Simulation summary

Formula & Space group & System & Functional & Remark & Surface energy per unit area [J m⁻²] \\
\hline
cubic Mo$_{4}$GaSe$_{8}$(001) & - & t$_{film}$ = 10.1 Å & DFT-PBEsol & - & 0.45 \\
SrZrO$_{2}$(11-20) & R3m, no. 160 & t$_{film}$ = 7.3 Å & r²SCAN+rVV10 & doubtful: it includes the strain energy of another functional's geometry & 0.65 \\
α-NaS(10-10) & - & t$_{film}$ = 17.6 Å & DFT-PBE & - & 0.48 \\
Li$_{2}$TaNbO$_{6}$(11-20) & R-3, no. 148 & t$_{film}$ = 7.7 Å & vdW-DF-C09 & doubtful: it includes the strain energy of another functional's geometry & 1.51 \\
HfZrO$_{4}$(010) & Pmmn, no. 59 & t$_{film}$ = 5.4 Å & DFT-PBE & - & 1.65 \\
InBi(001) & P4/nmm, no. 129 & t$_{film}$ = 19.6 Å & PET-OMAD-S (machine-learned potential) & - & 0.25 \\
BiCuSeO(100) & P4/nmm, no. 129 & t$_{film}$ = 7.9 Å & DFT-PBEsol & doubtful: it includes the strain energy of another functional's geometry & 0.69 \\
TaNb$_{3}$(110) & Fm-3m, no. 225 & t$_{film}$ = 9.3 Å & PET-OMat-S (machine-learned potential) & - & 2.04 \\
In$_{2}$GaAsSb$_{2}$(010) & Imm2, no. 44 & t$_{film}$ = 13.5 Å & MACE-MPA-0 (machine-learned potential) & - & 0.38 \\
YHfCoNi(010) & Pmc2$_{1}$, no. 26 & t$_{film}$ = 15.4 Å & DFT-PBE & - & 1.44 \\
RuB2 & Pmmn & (100) surface, 4.3 Å film & DFT-PBEsol & - & 3.09 \\
PbSnSeTe(11-20) & R3m, no. 160 & t$_{film}$ = 4.4 Å & DFT-PBE & doubtful: it includes the strain energy of another functional's geometry & 0.14 \\